Task: estimate the r2SCAN (on a learned potential's structures, which DFT didn't relax again where its forces were small, with any size correction from that potential's own relaxations) result for orthorhombic Pt$_{3}$MgO$_{6}$ (space group Cmmm) (ion: O, by: vacancy, charge: 0, directions: 1).
Answer: O vacancy diffusion barrier along the most favorable pathway (charge state q = 0) 2.99 eV